DFT results

At the RPBE level, Co (cobalt metal) [P6₃/mmc] (under a constant hydrostatic tension of 2 GPa, in tension along [0001], other stresses relaxed, stress and strain counted from the hydrostatic state) (remark: past the first instability in PBEsol) shows a true stress in tension at 12.5% strain of 25.3 GPa, a true stress in tension at 15% strain of 27.5 GPa, a true stress in tension at 17.5% strain of 29.0 GPa, a true stress in tension at 20% strain of 29.9 GPa, a true stress in tension at 22.5% strain of 30.4 GPa and a true stress in tension at 25% strain of 30.4 GPa.